First-principles data

According to LDA, Ge9Si (space group R3m) (-1% uniaxial strain along [11-20]) has a mean transverse strain of 0.195 %.